1. AuGa2Te4 (I4/m): DFT-r2SCAN compression modulus 24 GPa
2. Pd4HgZn2Sn (P4/mmm): DFT-r2SCAN net magnetic moment μ 0.0 μB/atom
3. Sn3(PO4)F3 (R3): r2SCAN+rVV10 compression modulus 23 GPa
4. Na4SiS4 (sodium orthothiosilicate) (P-421c): r2SCAN+rVV10 shear modulus of elasticity 9.2 GPa, E 25 GPa
5. W2CrB5 (Amm2): DFT-r2SCAN volume 9 Å³ per atom
6. RbLaIrO6 (F-43m): DFT-PBE E_form -1.5 eV per atom
7. La2RuSn2 (C2/m): DFT-r2SCAN volumetric mass density 7.44 g/cm3, signed distance to the hull of all other phases (positive above) 76 meV per atom, cohesive energy (E_coh) 4.80 eV per atom, density of states at the Fermi energy 0.69 per eV per atom
8. Mg3PN (I4/mcm): DFT-HSE06 computed lowest direct bandgap 2.32 eV
9. Li2SrTiSe4 (Fddd): DFT-PBE volumetric mass density 3.80 g/cm3, signed distance to the hull of all other phases (positive above) 46 meV per atom, cohesive energy (E_coh) 3.94 eV per atom
10. Mn3AuN(210) surface (Pm-3m): DFT-r2SCAN surface energy per unit area 1.7 J/m²
11. NO3Cl (chlorine nitrate) (P212121): r2SCAN+D4 volume 16 Å³ per atom
12. Ca3AlAs3 (Pnma): diffusion Monte Carlo on cohesion (with LDA's fixed nodes) E_coh (DMC) 3.73 eV per atom
13. Sc2Bi (P4/nmm): DFT-r2SCAN shear modulus of elasticity 40 GPa, E 101 GPa
14. MnCrS2 (C2/m): r2SCAN+rVV10 volumetric mass density 4.23 g/cm3, signed distance to the hull of all other phases (positive above) 46 meV per atom, cohesive energy (E_coh) 4.31 eV per atom
15. SrCaS2 (R-3m): DFT-HSE06 B (HSE06) 55 GPa, shear modulus (HSE06) 37 GPa, elastic modulus E at the HSE06 level 92 GPa
16. Pb3Cd4Te2I10 (P-3m1), gap: HSE06, wavelength: 589, thickness: 500: r2SCAN+rVV10 computed Kane energy parameter of the lowest vertical band-to-band transition 0.40 eV
17. CsAlTe2 (I-4m2): DFT-PBE volume 38 Å³ per atom
18. inverse perovskite Ca3PbO: DFT-r2SCAN compression modulus 58 GPa
19. CdTc2O4 (Fd-3m): DFT-r2SCAN net magnetic moment μ 0.6 μB/atom
20. Mn4Ni3Sb4 (P-43m): DFT-PBE volume 18 Å³ per atom
21. Gd2Rh4CdPb (P4/mmm): DFT-r2SCAN volume 19 Å³ per atom
22. BaCaFe2O5 (P4/mmm): DFT-r2SCAN volume 13 Å³ per atom
23. RbZn4SbAs2 (P4mm): DFT-r2SCAN net magnetic moment μ 0.0 μB/atom
24. FeCoRhSi (F-43m): DFT-r2SCAN maximum local magnetic moment 3.23 μ_B, saturation magnetisation μ_0M_s 1.34 T, spin polarization ratio at the Fermi energy (absolute value) 53 %, energetic preference for ferromagnetism over the lowest-lying alternative ordering 43 meV per magnetic atom
25. Cd(OH)2 (cadmium(II) hydroxide) (Pmn21): r2SCAN+D4 volumetric mass density 5.01 g/cm3, signed distance to the hull of all other phases (positive above) 23 meV per atom [measured: Cd(OH)2 (hexagonal, P-3m1): density = 4.79 g/cm³]
26. Rh3PdSi4 (R3): DFT-r2SCAN compression modulus 229 GPa
27. 1T-PtSeS: vdW-DF3-opt2 E_form -0.4 eV per atom
28. Ag5Fe3In2S10 (Pmm2): DFT-r2SCAN volume 22 Å³ per atom
29. Ca2In (Pnma): DFT-PBE volumetric mass density 3.33 g/cm3, signed distance to the hull of all other phases (positive above) -2 meV per atom, cohesive energy (E_coh) 2.42 eV per atom, density of states at the Fermi energy 0.78 per eV per atom
30. KNi2S3 (R-3m): DFT-PBE E_form -0.6 eV per atom
31. ZrVIr6 (P4/mmm): DFT-PBE volumetric mass density 18.03 g/cm3, signed distance to the hull of all other phases (positive above) 10 meV per atom, cohesive energy (E_coh) 7.56 eV per atom, density of states at the Fermi energy 0.58 per eV per atom
32. NaCaLa2Sb3 (Cc): r2SCAN+rVV10 volume 32 Å³ per atom